Calculated properties

amorphous HfO2 with 6.7 OH per 100 Å² of surface, reaction O-H* + MoCl5 → O-MoCl4* + HCl at a full inhibitor layer of butylphosphonic acid (bound by BuPO3H2 + OH* → PC4H10O3* + H2O; 3.3 per nm²), simulation cell cross-section 1.19 nm²
functional: r²SCAN+rVV10
remark: an unconfirmed saddle; one patch of a glass that a learned potential made
Bader charge of the reacting Mo atom at the transition state: 2.27 e
Bader charge of the reacting Cl atom at the transition state: -0.51 e

B-doped wurtzite Al0.67Sc0.33N with B on 16.7% of cation sites, (0001) film, -1% biaxial strain, Al24Sc16B8N48 SQS cell, homogeneous polarization switching via the h-BN-like structure
functional: DFT (r2SCAN)
remark: not checked against measurements
switching barrier: 267.2 meV per formula unit
energy of the reversed state relative to the start, with the dopants left in place: 26.1 meV per formula unit

α-Al2O3, Pt substituting for Al (Pt_{Al}), q = +1, defect density 1×10²⁰ cm⁻³, without phonon-carrier scattering, orientational average
functional: PBEsol (partly with r²SCAN force constants) + T-matrix and Boltzmann transport
remark: the same calculation in r2SCAN missed its lab check on dopants that give free carriers
lattice thermal conductivity at 300 K (with only the defect's mass change): 25.8 W/(m K)

the gas-phase dissociative ionization e⁻ + Zn(dmae)2 → Zn(dmae) + dmae⁺ (rearranged) + 2 e⁻, dmae: 2-dimethylaminoethoxo
functional: B2GP-PLYP-D3(BJ)//ωB97X-D3(BJ)
remark: not checked against measurements
thermochemical threshold energy at 0 K: 9.10 eV